Simulation summary

Calculations on (Zn, Ta) co-doped anatase TiO2 (1 Zn_Ti + 2 Ta_Ti in 16 f.u.) (most stable of the configurations tested, unstressed P-4m2 structure, axes as in ideal anatase with a ≤ b) with PBEsol on r2SCAN+rVV10 geometries (remark: not checked against measurements) yield an average Born effective charge of Ta along the a axis of 6.54 e, an average Z*bb(Ta) of 6.54 e, a mean Born effective charge Z*cc of Ta of 6.78 e, an average Born effective charge of O along the a axis of -3.15 e, an average Z*bb(O) of -3.15 e and a mean Born effective charge Z*cc of O of -2.74 e.